First-principles data

Q: What does PBEsol give for GaRu2Sc3 (P4/mmm)?
A: The bulk modulus is 125 GPa.

Q: What does TASK give for CrNi3 (Pmmm) (under biaxial strain of +1.5% in the (001) plane)?
A: The net moment is 0.90 μB/atom.

Task: estimate the SevenNet-l3i5+D3(BJ) (machine-learned potential) result for BaCaPb (Pnma) (under biaxial strain of -1.5% in the (100) plane).
Answer: energy relative to the unstrained cell 2.251 meV/atom and mean in-plane stress, positive in tension -0.648 GPa

Q: What does PBEsol give for Ge2Ni7V (I4/mmm)?
A: The density of states within about 0.2 eV of the Fermi level is 0.443 states/eV per atom.

Task: estimate the PET-OMat-S (machine-learned potential) result for Be2Hg5Te7 (R-3m).
Answer: energy of formation 0.07 eV/atom

Q: What does DD-RSH-CAM give for C6H2F4O2 (P21/c) (at p = 3 GPa)?
A: The calculated band gap is 6.42 eV.

Q: What does GW (G0W0@HSE06) give for BaMoS4 (I41/a)?
A: The calculated smallest direct gap is 2.728 eV.

Task: estimate the BEEF-vdW result for Li8Pd (I4/mmm).
Answer: volume 17.2 Å³/atom

Q: What does HSEsol give for L12 Pd3Ti (under biaxial strain of -1% in the (111) plane)?
A: The density of states within about 0.2 eV of the Fermi level is 0.249 states/eV per atom and the mean Fermi velocity is 3.997 10⁵ m/s.

Task: estimate the PBEsol result for Au2LiMn (Fm-3m) (two-up, two-down spin sequence).
Answer: largest spin moment on one atom 3.851 μB and density of states within about 0.4 eV of the Fermi level 0.446 states/eV per atom

Q: What does r2SCAN give for FeInRuTa (F-43m)?
A: The volume is 15.0 Å³/atom.

Q: What does r2SCAN give for Y5Ga3N8 (C222)?
A: The onset of strong absorption (10 per μm) is 2.525 eV, the reflectance at 589 nm is 28.86 %, the refractive index at 589 nm is 3.308, the refractive index at 193 nm is 2.417 and the extinction coefficient at 193 nm is 1.403.